Compound, Symmetry, Theory, Calculated bandgap energy [eV]
SrLa2TiO6, "R32, no. 155", AM05, 2.3